{"formula": "amorphous HfO2 with 6.7 OH/nm²", "case": "reaction O-H* + MoOCl4 → O-MoOCl3* + HCl, 1.19 nm² cell", "xc": "optB88-vdW//r²SCAN+rVV10", "remark": "not checked against measurements; one patch of a glass that a learned potential made", "reaction energy (from the separated reactants to the separated products) [eV]": -1.41}